Relaxed structures from a DFT study of vanadium (V, which isn't a vacancy) on Si's site in GeSi3 (P-4m2)

They can include metastable forms and reference structures, such as a clean host or a free molecule. Learned potentials proposed many of the starting structures, and made any amorphous part.

A periodic cell (Ge12Si35V, charge -2, atomic moments summing to 2.1 μB), relaxed in r2SCAN with forces of up to 0.10 eV/Å left:
48
Lattice="-3.8855 -7.7711 -5.4926 3.8855 -7.7711 5.4926 -7.7711 3.8855 5.4926" pbc="T T T"
Si -1.957 -9.671 -2.747
Si -5.897 -5.828 -2.652
Si -1.925 -5.812 -2.698
Si -1.938 -11.627 -1.453
Si -5.857 -7.768 -1.361
Si -1.912 -7.751 -1.387
Si -5.858 -3.883 -1.363
Si -1.91 -3.887 -1.388
Ge -3.86 -11.666 -0.005
Ge -3.872 -7.768 0.004
Ge 0.012 -7.788 0.031
Ge -7.796 -3.854 0.029
Ge -3.866 -3.862 -0.007
Ge 0.008 -3.861 0.033
V -0.044 -13.608 1.395
Si -0.008 -9.77 1.375
Si -3.881 -9.716 1.394
Si -7.776 -5.812 1.405
Si -3.862 -5.804 1.383
Si 0.012 -5.828 1.397
Si -7.783 -1.922 1.442
Si -3.87 -1.937 1.413
Si 0.006 -1.886 1.383
Si -5.822 -9.723 2.745
Si -5.799 -5.797 2.721
Si -1.939 -9.735 2.753
Si -1.93 -5.83 2.754
Si 1.931 -5.843 2.755
Si -5.819 -1.934 2.752
Si -1.923 -1.921 2.76
Si -5.818 -11.689 4.041
Si 1.947 -7.823 4.036
Si -5.823 -7.747 4.035
Si -1.938 -7.787 4.088
Si -5.823 -3.88 4.085
Si -1.927 -3.878 4.085
Si -5.827 0.004 4.09
Ge -7.764 -7.776 5.403
Ge -3.899 -7.79 5.485
Ge 0.029 -7.781 5.477
Ge -3.88 -3.894 5.496
Ge -3.901 -0.014 5.536
Si -3.893 -5.85 6.876
Si 0.015 -5.849 6.882
Si -3.897 -1.969 6.911
Si -5.845 -5.875 8.21
Si -1.928 -5.857 8.202
Ge -3.881 -3.891 10.886

A periodic cell (Ge12Si35V, atomic moments summing to 1 μB), relaxed in r2SCAN:
48
Lattice="-3.8855 -7.7711 -5.4926 3.8855 -7.7711 5.4926 -7.7711 3.8855 5.4926" pbc="T T T"
Si -1.937 -9.672 -2.736
Si -5.894 -5.811 -2.673
Si -1.959 -11.618 -1.415
Si -5.848 -7.765 -1.362
Si -1.926 -7.761 -1.365
Si -5.841 -3.852 -1.365
Si -1.921 -3.852 -1.37
Ge -3.888 -11.632 0.011
Ge -7.787 -7.759 0.041
Ge -3.884 -7.75 0.018
Ge 0.009 -7.763 0.037
Ge -7.781 -3.858 0.029
Ge -3.875 -3.852 0.011
Ge 0.015 -3.846 0.034
V -0.006 -13.581 1.414
Si -3.887 -9.694 1.412
Si -0.003 -9.723 1.434
Si -7.765 -5.804 1.418
Si -3.872 -5.797 1.398
Si -0.003 -5.806 1.421
Si -7.762 -1.911 1.414
Si -3.887 -1.918 1.417
Si 0.003 -1.888 1.433
Si -5.807 -5.79 2.742
Si -5.833 -9.692 2.75
Si -1.952 -9.698 2.766
Si -1.944 -5.807 2.765
Si 1.931 -5.809 2.766
Si -9.651 -1.921 2.809
Si -5.825 -1.918 2.764
Si -1.948 -1.914 2.764
Si -5.812 -11.645 4.072
Si -1.945 -7.754 4.101
Si 1.926 -7.771 4.077
Si -5.812 -7.735 4.068
Si -5.83 -3.863 4.101
Si -1.946 -3.86 4.099
Si -5.825 0.023 4.103
Ge -7.769 -7.718 5.443
Ge 0.001 -7.758 5.5
Ge -3.89 -7.747 5.502
Ge -3.889 -3.865 5.508
Si -3.884 -5.809 6.9
Si -0.004 -5.813 6.888
Si -3.901 -1.934 6.917
Si -5.823 -5.83 8.24
Si -1.934 -5.818 8.239
Ge -3.885 -3.896 10.932

A periodic cell (Ge12Si35V, atomic moments summing to 2.4 μB), relaxed in r2SCAN:
48
Lattice="-3.8855 -7.7711 -5.4926 3.8855 -7.7711 5.4926 -7.7711 3.8855 5.4926" pbc="T T T"
Si -1.937 -9.669 -2.739
Si -5.875 -5.818 -2.713
Si -1.953 -11.621 -1.412
Si -5.85 -7.75 -1.373
Si -1.922 -7.748 -1.371
Si -5.849 -3.879 -1.378
Si -1.927 -3.867 -1.369
Ge -3.882 -11.643 0.008
Ge -7.78 -7.77 0.033
Ge -3.883 -7.756 0.004
Ge 0.011 -7.753 0.021
Ge -7.776 -3.853 0.027
Ge -3.885 -3.855 0.002
Ge 0.007 -3.867 0.022
V 0.008 -13.601 1.343
Si -3.881 -9.699 1.409
Si -0.009 -9.705 1.432
Si -7.77 -5.81 1.416
Si -3.874 -5.804 1.397
Si -0.003 -5.814 1.43
Si -7.755 -1.921 1.446
Si -3.868 -1.926 1.421
Si 0.006 -1.925 1.438
Si -5.824 -9.701 2.746
Si 1.93 -9.727 2.746
Si -5.81 -5.791 2.73
Si -1.95 -9.707 2.767
Si -1.948 -5.814 2.763
Si 1.932 -5.818 2.766
Si -9.665 -1.917 2.789
Si -5.805 -1.923 2.757
Si -1.936 -1.918 2.771
Si -5.81 -11.659 4.075
Si -1.948 -7.762 4.109
Si 1.919 -7.783 4.082
Si -5.812 -7.738 4.069
Si -5.822 -3.87 4.103
Si -1.941 -3.868 4.105
Si -5.825 0.018 4.108
Ge -7.765 -7.665 5.42
Ge -3.892 -7.766 5.505
Ge -0.003 -7.761 5.504
Ge -3.884 -3.871 5.507
Si -3.906 -5.821 6.903
Si -0.014 -5.817 6.91
Si -3.899 -1.938 6.925
Si -1.954 -5.832 8.222
Ge -3.888 -3.983 10.899

A periodic cell (Ge12Si35V, charge +1), relaxed in r2SCAN:
48
Lattice="-3.8855 -7.7711 -5.4926 3.8855 -7.7711 5.4926 -7.7711 3.8855 5.4926" pbc="T T T"
Ge -3.677 -7.374 -5.059
Si -5.648 -5.823 -2.911
Si -1.853 -11.642 -1.382
Si -5.76 -7.717 -1.448
Si -1.869 -7.714 -1.391
Si -1.899 -3.99 -1.438
Si -5.743 -3.941 -1.449
Ge -3.879 -11.629 0.012
Ge -7.679 -7.753 0.021
Ge -3.827 -7.759 -0.009
Ge -7.666 -3.894 0.006
Ge -3.826 -3.902 -0.007
V -1.836 -13.578 0.087
Ge 0.096 -11.919 0.29
Si -3.818 -9.69 1.429
Si -7.677 -5.826 1.433
Si -3.867 -5.837 1.423
Si 0.035 -5.817 1.431
Si -7.685 -1.965 1.447
Si -3.797 -1.957 1.425
Si 0.092 -1.868 1.439
Si 0.077 -9.748 1.478
Si -9.773 -2.02 2.535
Si -5.752 -9.702 2.805
Si -1.873 -9.718 2.784
Si -9.62 -5.776 2.779
Si -5.779 -5.843 2.827
Si -1.915 -5.823 2.751
Si -5.74 -1.948 2.775
Si -1.851 -1.924 2.767
Si -1.924 -7.748 4.101
Si -5.767 -3.88 4.131
Si -1.915 -3.886 4.084
Si -5.75 -0.012 4.136
Si -5.81 -11.583 4.228
Si -5.821 -7.796 4.196
Si 2.048 -7.748 4.176
Ge -3.83 -7.783 5.549
Ge -0.011 -7.763 5.543
Ge -7.711 -3.905 5.525
Ge -3.827 -3.872 5.533
Ge -7.723 0.033 5.491
Si -3.821 -5.815 6.932
Si -3.805 -1.932 6.939
Si -0.041 -5.802 6.975
Si -5.788 -1.943 8.227
Si -5.742 -5.86 8.312
Si -1.96 -5.787 8.377

A periodic cell (Ge12Si35V, charge +1), relaxed in r2SCAN:
48
Lattice="-3.8855 -7.7711 -5.4926 3.8855 -7.7711 5.4926 -7.7711 3.8855 5.4926" pbc="T T T"
Si -5.891 -5.806 -2.702
Si -1.963 -11.636 -1.4
Si -5.83 -7.769 -1.375
Si -1.946 -7.774 -1.373
Si -5.822 -3.843 -1.379
Si -1.946 -3.847 -1.374
Ge -3.897 -11.623 0.011
Ge -7.78 -7.748 0.023
Ge -3.889 -7.744 0.026
Ge 0.007 -7.748 0.015
Ge -7.767 -3.87 0.019
Ge -3.884 -3.859 0.026
V 0.002 -13.59 1.401
Si -3.886 -9.691 1.413
Si -0.004 -9.692 1.449
Si -7.767 -5.809 1.415
Si -3.884 -5.803 1.416
Si -0.005 -5.809 1.426
Si -7.74 -1.915 1.397
Si -3.884 -1.917 1.417
Si 0 -1.93 1.448
Si -5.833 -9.69 2.749
Si -1.954 -9.686 2.766
Si -9.703 -5.801 2.759
Si -5.825 -5.795 2.757
Si -1.945 -5.801 2.761
Si 1.943 -5.807 2.752
Si -9.639 -1.924 2.792
Si -5.817 -1.92 2.767
Si -1.952 -1.922 2.767
Si -5.808 -11.633 4.085
Si -5.8 -7.748 4.082
Si -1.944 -7.743 4.097
Si 1.915 -7.75 4.091
Si -5.825 -3.863 4.101
Si -1.951 -3.863 4.102
Si -5.822 0.025 4.096
Ge -0.012 -7.756 5.508
Ge -7.766 -7.705 5.473
Ge -3.877 -7.744 5.505
Ge -3.889 -3.863 5.509
Ge -7.758 0.016 5.503
Ge -7.774 3.844 5.463
Si -3.888 -5.805 6.898
Si -0.022 -5.801 6.881
Si -3.888 -1.926 6.903
Si -5.819 -5.819 8.248
Si -1.949 -5.811 8.249

A periodic cell (Ge12Si35V, charge +1, atomic moments summing to 3.1 μB), relaxed in r2SCAN:
48
Lattice="-3.8855 -7.7711 -5.4926 3.8855 -7.7711 5.4926 -7.7711 3.8855 5.4926" pbc="T T T"
Si -5.937 -5.806 -2.658
Si -1.951 -11.629 -1.41
Si -5.842 -7.762 -1.368
Si -1.936 -7.777 -1.367
Si -5.843 -3.846 -1.371
Si -1.95 -3.832 -1.368
Ge -3.884 -11.632 0.003
Ge -7.785 -7.76 0.032
Ge -3.888 -7.747 0.012
Ge -7.785 -3.854 0.028
Ge -3.892 -3.855 0.016
V 0.02 -13.594 1.447
Si -3.889 -9.694 1.408
Si -0.016 -9.71 1.432
Si -7.76 -5.805 1.415
Si -3.876 -5.802 1.408
Si -0.009 -5.813 1.423
Si -7.733 -1.906 1.435
Si -3.867 -1.914 1.418
Si 0.001 -1.91 1.423
Si -5.83 -9.687 2.744
Si 1.93 -9.699 2.741
Si -9.71 -5.799 2.74
Si -5.814 -5.793 2.74
Si -1.958 -9.685 2.76
Si -1.946 -5.807 2.76
Si 1.932 -5.811 2.752
Si -5.788 -1.918 2.764
Si -1.937 -1.922 2.763
Si -9.574 -1.918 2.853
Si -5.812 -11.634 4.082
Si 1.919 -7.759 4.087
Si -5.816 -7.739 4.083
Si -1.948 -7.749 4.108
Si -5.82 -3.867 4.103
Si -1.939 -3.865 4.101
Si -5.823 0.029 4.103
Ge -7.771 -7.689 5.438
Ge -0.007 -7.751 5.503
Ge -3.889 -7.747 5.503
Ge -7.76 -3.866 5.499
Ge -3.881 -3.868 5.502
Ge -7.767 0.013 5.494
Si -3.901 -5.809 6.906
Si -0.017 -5.805 6.9
Si -3.898 -1.936 6.916
Si -1.96 -5.811 8.239
Ge -3.89 -3.945 10.914

A periodic cell (Ge24Si71V, charge +1), relaxed in r2SCAN:
96
Lattice="7.7711 0 -10.9852 3.8855 11.6566 -5.4926 7.7711 3.8855 10.9852" pbc="T T T"
Si 9.718 7.769 -12.379
Si 9.712 11.635 -12.37
Si 13.606 11.638 -12.367
Ge 11.662 7.773 -10.981
Ge 11.658 11.657 -10.975
Si 7.771 5.829 -9.566
Si 11.659 5.831 -9.58
Si 7.778 9.708 -9.569
Si 11.66 9.712 -9.578
Si 15.537 13.602 -9.572
V 7.768 1.944 -9.536
Si 9.807 1.94 -8.192
Si 9.72 5.83 -8.237
Si 9.721 9.711 -8.232
Si 13.599 9.711 -8.232
Si 13.597 13.596 -8.231
Si 5.828 3.905 -6.877
Si 9.718 3.903 -6.878
Si 5.833 7.771 -6.89
Si 9.715 7.77 -6.891
Si 13.599 7.769 -6.892
Si 5.852 11.659 -6.907
Si 9.72 11.653 -6.894
Si 13.599 11.653 -6.892
Ge 3.875 3.89 -5.479
Ge 7.774 3.882 -5.482
Ge 11.67 3.887 -5.479
Ge 7.774 7.766 -5.489
Ge 11.658 7.772 -5.489
Ge 7.781 11.647 -5.49
Ge 11.66 11.656 -5.488
Ge 15.539 11.652 -5.488
Si 3.893 1.941 -4.082
Si 7.771 1.94 -4.082
Si 3.892 5.836 -4.077
Si 7.775 5.827 -4.085
Si 11.652 5.834 -4.085
Si 3.887 9.708 -4.072
Si 7.775 9.708 -4.088
Si 11.653 9.712 -4.088
Si 15.542 9.708 -4.089
Si 11.669 13.599 -4.093
Si 15.542 13.594 -4.089
Si 13.601 5.83 -2.751
Si 13.6 9.723 -2.75
Si 5.832 1.942 -2.737
Si 5.835 5.831 -2.74
Si 9.715 5.829 -2.739
Si 5.837 9.712 -2.744
Si 9.714 9.713 -2.744
Si 17.483 9.722 -2.747
Si 9.739 13.597 -2.738
Si 13.604 13.595 -2.742
Si 17.479 13.594 -2.743
Si 1.965 3.885 -1.413
Si 5.831 3.888 -1.401
Si 9.711 3.884 -1.403
Si 13.58 3.889 -1.413
Si 5.83 7.771 -1.399
Si 9.709 7.773 -1.402
Si 13.578 7.772 -1.414
Si 9.715 11.653 -1.401
Si 13.592 11.655 -1.396
Ge 3.893 3.891 0.005
Ge 7.772 3.886 0.002
Ge 11.65 3.878 0.001
Ge 7.771 7.771 0.005
Ge 11.649 7.775 0.003
Ge 15.542 7.781 -0.029
Ge 7.787 11.654 0.02
Ge 11.653 11.656 0.009
Ge 15.538 11.655 -0.001
Ge 15.53 15.537 0.012
Si 3.927 1.94 1.388
Si 7.761 5.827 1.401
Si 11.616 5.825 1.388
Si 7.77 9.706 1.413
Si 11.652 9.712 1.407
Si 11.656 13.602 1.405
Si 13.592 9.717 2.748
Si 9.717 13.592 2.747
Si 13.596 13.592 2.747
Si 5.826 5.83 2.75
Si 9.692 5.828 2.757
Si 13.504 5.827 2.796
Si 9.714 9.717 2.752
Si 5.83 3.887 4.089
Si 9.713 3.88 4.089
Si 9.713 7.773 4.091
Si 9.709 11.657 4.097
Ge 7.772 3.884 5.494
Ge 7.771 7.769 5.493
Ge 11.656 11.659 5.488
Ge 11.658 15.53 5.467
Si 7.771 5.826 6.893
Si 9.712 5.83 8.233

A periodic cell (Ge24Si71V, charge -1, atomic moments summing to 1.8 μB), relaxed in r2SCAN:
96
Lattice="7.7711 0 -10.9852 3.8855 11.6566 -5.4926 7.7711 3.8855 10.9852" pbc="T T T"
Si 9.725 9.721 -13.732
Si 9.71 7.776 -12.393
Si 9.691 11.659 -12.376
Si 13.616 11.654 -12.38
Ge 7.774 7.782 -10.983
Ge 11.654 7.774 -10.99
Ge 7.765 11.645 -10.964
Ge 11.654 11.655 -10.995
V 7.773 1.94 -9.558
Si 7.769 5.833 -9.598
Si 11.64 5.828 -9.587
Si 7.768 9.708 -9.576
Si 11.658 9.716 -9.584
Si 15.533 13.589 -9.596
Si 9.797 1.943 -8.195
Si 5.833 5.822 -8.24
Si 9.703 5.822 -8.239
Si 5.833 9.704 -8.245
Si 9.715 9.714 -8.238
Si 13.601 9.713 -8.237
Si 5.805 3.883 -6.885
Si 9.733 3.884 -6.881
Si 5.824 7.765 -6.902
Si 9.711 7.766 -6.9
Si 13.595 7.768 -6.896
Si 5.826 11.639 -6.909
Si 9.705 11.659 -6.899
Si 13.599 11.659 -6.898
Ge 3.881 3.896 -5.47
Ge 7.768 3.885 -5.5
Ge 11.661 3.904 -5.471
Ge 3.889 7.761 -5.492
Ge 7.767 7.765 -5.496
Ge 11.652 7.77 -5.492
Ge 7.765 11.659 -5.493
Ge 11.651 11.663 -5.503
Ge 15.544 11.655 -5.494
Si 3.877 1.942 -4.088
Si 7.765 1.941 -4.096
Si 3.883 5.835 -4.085
Si 7.775 5.822 -4.089
Si 11.673 5.839 -4.069
Si 3.887 9.708 -4.109
Si 7.766 9.711 -4.095
Si 11.645 9.723 -4.103
Si 15.538 9.713 -4.089
Si 11.685 13.6 -4.09
Si 15.556 13.6 -4.091
Si 9.708 1.943 -2.753
Si 1.949 5.838 -2.754
Si 5.822 9.719 -2.753
Si 13.581 9.722 -2.762
Si 9.746 13.598 -2.754
Si 1.944 1.945 -2.736
Si 5.823 1.945 -2.749
Si 5.83 5.83 -2.746
Si 9.718 5.83 -2.742
Si 13.611 5.837 -2.732
Si 9.708 9.717 -2.749
Si 13.619 13.602 -2.743
Si 1.939 3.905 -1.414
Si 5.823 3.886 -1.402
Si 9.718 3.883 -1.402
Si 13.598 3.871 -1.418
Si 5.827 7.777 -1.41
Si 9.715 7.775 -1.401
Si 13.603 7.794 -1.411
Si 9.713 11.657 -1.402
Si 13.602 11.656 -1.404
Ge 3.879 3.881 0
Ge 7.77 3.886 -0.003
Ge 11.662 3.889 0
Ge 7.767 7.771 -0.001
Ge 11.66 7.767 0
Ge 15.542 7.797 -0.029
Ge 7.772 11.63 0.012
Ge 11.657 11.653 0
Si 3.919 1.941 1.413
Si 7.742 5.827 1.402
Si 11.623 5.828 1.413
Si 7.784 9.699 1.421
Si 11.659 9.708 1.405
Si 11.652 13.596 1.403
Si 5.805 5.824 2.746
Si 9.68 5.827 2.738
Si 9.696 13.595 2.732
Si 13.519 5.828 2.786
Si 9.723 9.705 2.76
Si 5.824 3.881 4.092
Si 9.716 3.89 4.093
Si 9.718 7.761 4.097
Si 9.718 11.658 4.088
Ge 7.769 3.884 5.493
Ge 7.77 7.77 5.493
Ge 11.654 15.516 5.458
Si 7.776 5.827 6.899

A periodic cell (Ge24Si71V, atomic moments summing to 1 μB), relaxed in r2SCAN:
96
Lattice="7.7711 0 -10.9852 3.8855 11.6566 -5.4926 7.7711 3.8855 10.9852" pbc="T T T"
Si 9.711 5.832 -13.729
Si 9.721 9.715 -13.736
Si 9.713 7.774 -12.389
Si 13.625 11.638 -12.368
Si 9.718 11.654 -12.387
Ge 11.657 7.775 -10.987
Ge 11.665 11.656 -10.985
Si 7.767 5.837 -9.59
Si 11.648 5.83 -9.587
Si 7.778 9.717 -9.582
Si 11.66 9.714 -9.58
Si 15.543 13.599 -9.58
V 7.772 1.943 -9.531
Si 9.817 1.923 -8.198
Si 9.707 5.825 -8.245
Si 5.836 9.706 -8.249
Si 9.718 9.711 -8.237
Si 13.603 9.713 -8.235
Si 5.812 3.904 -6.879
Si 9.711 3.886 -6.896
Si 5.832 7.772 -6.898
Si 9.712 7.766 -6.899
Si 13.597 7.769 -6.896
Si 5.838 11.647 -6.914
Si 9.712 11.659 -6.902
Si 13.602 11.658 -6.897
Ge 3.889 0.001 -5.49
Ge 3.879 3.898 -5.474
Ge 7.767 3.885 -5.49
Ge 11.656 3.886 -5.491
Ge 3.892 7.758 -5.494
Ge 7.772 7.768 -5.493
Ge 11.654 7.771 -5.495
Ge 7.772 11.653 -5.498
Ge 11.655 11.661 -5.502
Ge 15.545 11.654 -5.493
Si 3.886 1.945 -4.09
Si 7.77 1.941 -4.088
Si 3.883 5.833 -4.074
Si 7.776 5.827 -4.087
Si 11.66 5.829 -4.091
Si 3.893 9.702 -4.095
Si 7.771 9.712 -4.094
Si 11.647 9.719 -4.102
Si 15.541 9.71 -4.092
Si 11.684 13.599 -4.096
Si 15.551 13.598 -4.092
Si 13.603 5.835 -2.752
Si 13.588 9.723 -2.764
Si 1.946 1.943 -2.748
Si 5.826 1.947 -2.746
Si 9.714 1.943 -2.746
Si 5.833 5.833 -2.743
Si 9.72 5.83 -2.743
Si 5.832 9.714 -2.749
Si 9.712 9.716 -2.75
Si 9.753 13.596 -2.748
Si 13.615 13.599 -2.744
Si 1.948 3.887 -1.405
Si 5.827 3.889 -1.402
Si 9.718 3.885 -1.403
Si 13.597 3.893 -1.407
Si 5.829 7.775 -1.403
Si 9.713 7.775 -1.404
Si 13.592 7.785 -1.421
Si 9.717 11.655 -1.403
Si 13.598 11.653 -1.405
Ge 3.887 3.884 0.004
Ge 7.773 3.887 -0.003
Ge 11.658 3.886 0.003
Ge 7.771 7.776 0.001
Ge 11.657 7.772 -0.005
Ge 15.532 7.787 -0.026
Ge 7.789 11.643 0.023
Ge 11.658 11.654 0.002
Ge 15.541 11.669 -0.004
Si 3.936 1.936 1.398
Si 7.748 5.829 1.397
Si 11.61 5.832 1.399
Si 7.784 9.704 1.422
Si 11.659 9.71 1.402
Si 11.657 13.598 1.402
Si 5.814 5.828 2.745
Si 9.679 5.83 2.745
Si 13.6 9.717 2.744
Si 9.715 13.604 2.746
Si 13.5 5.846 2.789
Si 9.726 9.713 2.758
Si 5.828 3.884 4.086
Si 9.718 3.887 4.088
Si 9.72 7.768 4.093
Si 9.719 11.661 4.092
Ge 7.773 3.883 5.489
Ge 7.772 7.77 5.489
Ge 11.669 15.524 5.468
Si 7.776 5.827 6.89

A periodic cell (Ge12Si35V, charge +1), relaxed in r2SCAN with forces of up to 0.11 eV/Å left:
48
Lattice="-3.8855 -7.7711 -5.4926 3.8855 -7.7711 5.4926 -7.7711 3.8855 5.4926" pbc="T T T"
Si -5.472 -5.841 -3.024
Si -1.913 -5.853 -2.618
Si -1.989 -11.645 -1.481
Si -5.738 -7.729 -1.526
Si -5.742 -3.959 -1.526
Si -1.912 -7.836 -1.375
Si -1.909 -3.862 -1.371
Ge -7.694 -7.764 -0.088
Ge -7.706 -3.924 -0.077
Ge -0.119 -11.548 -0.034
Ge -3.88 -7.799 -0.017
Ge -3.885 -3.899 -0.017
Ge -0.116 -0.149 -0.048
V 0.634 -13.624 0.907
Si -7.743 -5.848 1.343
Si -3.873 -9.739 1.381
Si 0.018 -9.685 1.417
Si -3.877 -5.854 1.376
Si 0.018 -5.841 1.387
Si -7.786 -1.98 1.351
Si -3.885 -1.951 1.368
Si 0.006 -2.007 1.41
Si -5.825 -9.734 2.718
Si -1.932 -9.731 2.734
Si -5.83 -5.854 2.731
Si -9.684 -5.818 2.688
Si -1.935 -5.843 2.721
Si -5.828 -1.954 2.722
Si -1.945 -1.956 2.73
Si 1.89 -7.797 4.006
Si -5.784 -0.006 4.05
Si -5.823 -11.661 4.084
Si -5.839 -7.812 4.094
Si -1.942 -7.785 4.061
Si -5.81 -3.904 4.054
Si -1.941 -3.903 4.059
Ge -3.878 -7.79 5.477
Ge -0.012 -7.771 5.473
Ge -7.727 -3.886 5.474
Ge -3.871 -3.899 5.463
Ge -0.007 -3.901 5.465
Ge -7.714 -0.029 5.465
Si -3.855 -1.937 6.827
Si -3.841 -5.841 6.861
Si 0.135 -5.83 6.868
Si -5.788 -5.871 8.197
Si -1.877 -5.837 8.209
Si -5.795 -1.943 8.189

A periodic cell (Ge12Si35V, charge +1), relaxed in HSE06:
48
Lattice="-3.8855 -7.7711 -5.4926 3.8855 -7.7711 5.4926 -7.7711 3.8855 5.4926" pbc="T T T"
Si -5.893 -5.809 -2.701
Si -1.962 -11.636 -1.402
Si -5.827 -7.764 -1.374
Si -1.946 -7.769 -1.376
Si -5.819 -3.85 -1.38
Si -1.947 -3.845 -1.376
Ge -3.893 -11.623 0.012
Ge -7.779 -7.754 0.02
Ge 0.003 -7.753 0.015
Ge -3.885 -7.743 0.024
Ge -7.763 -3.869 0.021
Ge -3.882 -3.86 0.024
Ge 0.006 -3.862 0.013
V -0.002 -13.588 1.397
Si -3.891 -9.689 1.411
Si -7.763 -5.813 1.411
Si -3.876 -5.802 1.414
Si 0.001 -5.808 1.422
Si -7.741 -1.917 1.401
Si -3.886 -1.92 1.416
Si -0.012 -9.699 1.455
Si -0.002 -1.918 1.454
Si -5.835 -9.689 2.753
Si -1.963 -9.688 2.772
Si 1.949 -9.704 2.753
Si -9.701 -5.799 2.757
Si -5.82 -5.797 2.752
Si -1.939 -5.803 2.764
Si 1.945 -5.811 2.758
Si -9.646 -1.921 2.788
Si -5.816 -1.919 2.771
Si -1.956 -1.919 2.77
Si -5.8 -11.633 4.085
Si 1.917 -7.754 4.096
Si -5.8 -7.746 4.085
Si -1.945 -7.745 4.103
Si -5.829 -3.867 4.103
Si -1.947 -3.862 4.102
Si -5.827 0.027 4.1
Ge -0.01 -7.757 5.51
Ge -7.766 -7.694 5.462
Ge -3.88 -7.746 5.511
Ge -3.888 -3.861 5.505
Ge -7.766 3.84 5.452
Si -3.891 -5.802 6.897
Si -0.021 -5.802 6.882
Si -3.89 -1.928 6.904
Si -1.952 -5.811 8.246

A periodic cell (Ge12Si35V, charge +1, net moment 2 μB), relaxed in HSE06:
48
Lattice="-3.8855 -7.7711 -5.4926 3.8855 -7.7711 5.4926 -7.7711 3.8855 5.4926" pbc="T T T"
Si -5.899 -5.797 -2.704
Si -1.963 -11.621 -1.398
Si -5.826 -7.751 -1.384
Si -1.931 -7.754 -1.371
Si -5.837 -3.855 -1.376
Si -1.946 -3.856 -1.372
Ge -3.89 -11.629 0.017
Ge -7.768 -7.755 0.013
Ge -3.881 -7.737 0.011
Ge 0.004 -7.743 0.015
Ge -7.765 -3.857 0.024
Ge -3.887 -3.861 0.012
Ge 0.003 -3.874 0.009
V -0.006 -13.586 1.342
Si -3.897 -9.682 1.412
Si -7.76 -5.812 1.417
Si -3.876 -5.802 1.42
Si 0.001 -5.81 1.44
Si -7.746 -1.919 1.434
Si -3.881 -1.927 1.422
Si -0.012 -9.677 1.467
Si 0.003 -1.938 1.458
Si -5.816 -5.796 2.748
Si -5.839 -9.694 2.75
Si -1.968 -9.685 2.767
Si 1.944 -9.708 2.751
Si -9.698 -5.788 2.75
Si -1.942 -5.803 2.769
Si 1.948 -5.807 2.763
Si -9.651 -1.921 2.785
Si -5.809 -1.924 2.764
Si -1.95 -1.921 2.764
Si -5.8 -11.647 4.087
Si 1.918 -7.757 4.101
Si -5.805 -7.748 4.097
Si -1.946 -7.747 4.115
Si -5.825 -3.869 4.114
Si -1.942 -3.86 4.112
Si -5.825 0.02 4.109
Ge -7.775 -7.61 5.425
Ge -7.76 3.758 5.411
Ge -3.882 -7.751 5.516
Ge -0.006 -7.76 5.511
Ge -3.885 -3.865 5.506
Si -3.896 -5.805 6.911
Si -0.023 -5.809 6.904
Si -3.894 -1.924 6.91
Si -1.952 -5.824 8.234

A periodic cell (Ge12Si35V, net moment 1 μB), relaxed in HSE06:
48
Lattice="-3.8855 -7.7711 -5.4926 3.8855 -7.7711 5.4926 -7.7711 3.8855 5.4926" pbc="T T T"
Si -1.946 -9.672 -2.736
Si -5.897 -5.809 -2.67
Si -1.959 -11.622 -1.42
Si -5.844 -7.758 -1.358
Si -1.926 -7.762 -1.363
Si -5.845 -3.856 -1.363
Si -1.93 -3.839 -1.362
Ge -3.881 -11.63 0.012
Ge -7.784 -7.762 0.038
Ge 0.008 -7.763 0.034
Ge -3.881 -7.747 0.021
Ge -3.884 -3.851 0.019
Ge -7.78 -3.849 0.035
Ge 0.008 -3.847 0.032
V -0.004 -13.585 1.412
Si -3.884 -9.692 1.411
Si -0.011 -9.727 1.426
Si -7.778 -5.805 1.411
Si -3.875 -5.796 1.405
Si 0.007 -5.807 1.419
Si -7.761 -1.912 1.432
Si -3.879 -1.92 1.426
Si 0 -1.886 1.426
Si 1.937 -9.716 2.739
Si -5.82 -5.791 2.736
Si -5.825 -9.694 2.756
Si -1.952 -9.701 2.771
Si -1.938 -5.804 2.76
Si 1.938 -5.817 2.766
Si -9.65 -1.913 2.83
Si -5.817 -1.915 2.775
Si -1.941 -1.909 2.773
Si -5.805 -11.653 4.071
Si -1.939 -7.751 4.1
Si 1.919 -7.778 4.076
Si -5.806 -7.732 4.068
Si -5.83 -3.868 4.103
Si -1.938 -3.861 4.101
Si -5.828 0.034 4.105
Ge -7.768 -7.712 5.425
Ge -3.885 -7.76 5.503
Ge 0.002 -7.763 5.508
Ge -3.885 -3.859 5.503
Si -3.897 -5.811 6.885
Si -0.003 -5.813 6.887
Si -3.893 -1.933 6.918
Si -1.946 -5.817 8.223
Ge -3.885 -3.909 10.91

A periodic cell (Ge12Si35V, charge -1, net moment 2 μB), relaxed in HSE06:
48
Lattice="-3.8855 -7.7711 -5.4926 3.8855 -7.7711 5.4926 -7.7711 3.8855 5.4926" pbc="T T T"
Si -5.894 -5.83 -2.699
Si -1.945 -11.631 -1.432
Si -5.852 -7.772 -1.386
Si -1.913 -7.769 -1.385
Si -5.853 -3.886 -1.384
Si -1.909 -3.874 -1.384
Ge -3.873 -11.66 0.004
Ge -3.881 -7.769 -0.006
Ge 0.009 -7.781 0.029
Ge -7.781 -3.862 0.023
Ge -3.874 -3.871 -0.013
Ge 0.012 -3.871 0.031
V 0.002 -13.606 1.385
Si -3.891 -9.711 1.396
Si -0.013 -9.745 1.388
Si -7.768 -5.825 1.397
Si -3.864 -5.814 1.378
Si 0.016 -5.829 1.401
Si -7.755 -1.931 1.433
Si -3.865 -1.944 1.402
Si 0.011 -1.911 1.392
Si -5.832 -9.717 2.747
Si -1.95 -9.726 2.749
Si 1.92 -9.743 2.722
Si -9.716 -5.803 2.738
Si -5.801 -5.81 2.719
Si -1.932 -5.827 2.746
Si -5.802 -1.937 2.748
Si -1.926 -1.933 2.749
Si 1.937 -5.839 2.765
Si -9.649 -1.931 2.803
Si -5.818 -11.682 4.062
Si -1.94 -7.778 4.085
Si 1.931 -7.815 4.059
Si -5.817 -7.746 4.054
Si -5.829 -3.884 4.088
Si -1.931 -3.881 4.088
Si -5.828 0.005 4.091
Ge -7.768 -7.737 5.42
Ge -3.888 -7.782 5.489
Ge 0.009 -7.78 5.489
Ge -3.884 -3.888 5.49
Ge -3.895 -0.018 5.517
Si -3.905 -5.838 6.88
Si -0.012 -5.842 6.891
Si -3.901 -1.958 6.906
Si -1.952 -5.84 8.209
Ge -3.892 -3.928 10.907
